DFT results

When the gas-phase dissociative electron attachment e⁻ + TeMe(CF3) → TeMe⁻ + CF3 is calculated with CCSD(T)//ωB97X-D3(BJ) (remark: not checked against measurements), the thermochemical threshold at 0 K is 0.57 eV.
When dissociative electron attachment to gas-phase SiOF(OH) forming OH⁻ and SiOF is calculated with CCSD(T)//ωB97X-D3(BJ) (remark: not checked against measurements), the thermochemical threshold at 0 K is 3.59 eV.